Crystal, Symmetry, Case, Functional, Remark, Result
amorphous InGaZnO4 with 6.9 OH per nm², -, "band of the skeletal bend at SiH2 bonded to N and O (mixed with the skeletal bend at N bonded to two C and Si; N-Si stretch of SiH2 bonded to N and O; one mode per cell) at the reacting site before the step O-H* + O-SiH2(NEt2)* → (O)2SiH2* + HNEt2 (earlier: SiH2(NEt2)2 binds at O-H and loses NEt2 as HNEt2), 1.2 nm² cell", rev-vdW-DF2, "such values missed their lab check in r2SCAN+rVV10; one small patch, and a learned potential made the glass", harmonic wavenumber 401 cm-1
zinc-blende CdTe, F-43m, "F on Te's site next to a vacancy of Cd, charge -1, Cs symmetry, local vibrational mode: the highest of 2, an asymmetric Cd-F-Cd stretch", PBEsol at r²SCAN's lattice, -, "harmonic wavenumber (64-site cell, one k-point) 327 cm-1"
"hydroxylated α-Al2O3(0001), with 15.3 bridging OH per nm²", -, "loss peak (mostly the umbrella of CH3 bonded to Si) in the infrared difference spectrum (after less before, reacting groups only, field normal to the surface, 20 cm-1 line width) of the step O-SiMe3* + TiCl4 → O-TiCl3* + SiMe3Cl (earlier: SiMe3(NMe2) binds at O-H and loses NMe2 as HNMe2), 1.4 nm² cell", r²SCAN+rVV10, such values missed their lab check in r2SCAN+rVV10; the product may have lower forms, harmonic wavenumber 1257 cm-1
hydroxylated monoclinic HfO₂(1̄11) with terminal and bridging OH densities of 2.3 and 2.3 nm⁻² respectively, -, "band of the antisymmetric Hf-O stretch of O bonded to three Hf and Mo (mixed with the Hf-O stretch of OH bonded to two Hf; the higher in wavenumber of 2 such; one mode per cell) at the reacting site after the step O-H* + MoF6 → O-MoF5* + HF, 1.3 nm² cell", rev-vdW-DF2, "such values missed their lab check in r2SCAN+rVV10; other bonds also changed, which the equation doesn't show; the product may have lower forms; less sure, as it couples to atoms that were held", harmonic wavenumber 590 cm-1
otherwise chlorine-saturated 2×1 germanium (001) surface, -, "band of the symmetric Si-H stretch of SiH3 bonded to Ge (one mode per cell) at the reacting site after the step SiH4(g) → SiH3* + H* (at the two atoms of one dimer (bare Ge and bare Ge)), 2.6 nm² cell", rev-vdW-DF2, the product may have lower forms, harmonic wavenumber 2155 cm-1
ordered Hf₀.₅Zr₀.₅O₂, Pc, "C_O-Mg_Hf complex, polar orthorhombic phase, Hf and Zr in alternate (001) planes, charge -2, at a 3-fold site of O, C1 symmetry, local vibrational mode: the only one, mainly a stretch of O-C", DFT-r2SCAN, "its lab check passed, but had no case like this", harmonic wavenumber 834 cm-1; harmonic wavenumber (¹³C in place of ¹²C at the defect's C) 813 cm-1; harmonic wavenumber (¹⁸O in place of ¹⁶O at an O 1.52 Å from the defect's C) 823 cm-1
"Si(001)-2×1 surface with an Ge top layer, clean apart from the reacting site", -, "band of the symmetric Si-H stretch of SiH2 bonded to two Ge (one mode per cell) at the reacting site before the step SiH2* → SiH* + H* (bridging neighbouring atoms of two dimers in one row (Ge and Ge)), 2.4 nm² cell", rev-vdW-DF2, -, harmonic wavenumber 2066 cm-1
(101)-oriented alpha-cristobalite SiO₂ with 4.9 Q3 Si-OH surface sites per nm², -, "band of the bend of OH bonded to Hf and Si (one mode per cell) at the reacting site after the step Ga-O-H* + HfCl4 → Ga-O-HfCl3* + HCl (earlier: GaMe3 binds at O-H and loses Me as CH4, then H2O replaces the grafted group's Me with OH, releasing CH4 (twice)), 1.6 nm² cell", r²SCAN+rVV10, such values missed their lab check in r2SCAN+rVV10; the product may have lower forms, harmonic wavenumber 1076 cm-1